Calculations on the protolysis of Sb(N(CH3)2)3 by N2H4 in the gas phase, giving Sb(N(CH3)2)2(NH2NH) and HN(CH3)2 with transition-state theory with Eckart tunneling on PW6B95-D3(BJ)//ωB97X-D3(BJ) (remark: the same calculation in ωB97M-V missed its lab check on rates; part of the path wasn't followed, so the barrier may be higher) yield a log10 of the rate constant in cm³ molecule⁻¹ s⁻¹ (100 °C, high-pressure limit) of -24.0, a log10 of the rate constant in cm³ molecule⁻¹ s⁻¹ (200 °C, high-pressure limit) of -22.1, a log10 of the rate constant in cm³ molecule⁻¹ s⁻¹ (300 °C, high-pressure limit) of -20.8 and a log10 of the rate constant in cm³ molecule⁻¹ s⁻¹ (400 °C, high-pressure limit) of -19.8. Calculations on the gas-phase reaction RuCl3F + HF → RuCl2F2 + HCl with transition-state theory with Eckart tunneling on r2SCAN-D4//ωB97X-D3(BJ) (remark: the same calculation in ωB97M-V missed its lab check on rates; a ground state's spin is unsure; needs a change of spin, so may be far slower; another path, which needs no crossing of spins, may set the rate) yield a log10 of the rate constant in cm³ molecule⁻¹ s⁻¹ (100 °C, quintet path, high-pressure limit) of -10.0, a log10 of the rate constant in cm³ molecule⁻¹ s⁻¹ (200 °C, quintet path, high-pressure limit) of -10.4, a log10 of the rate constant in cm³ molecule⁻¹ s⁻¹ (300 °C, quintet path, high-pressure limit) of -10.7 and a log10 of the rate constant in cm³ molecule⁻¹ s⁻¹ (400 °C, quintet path, high-pressure limit) of -10.9.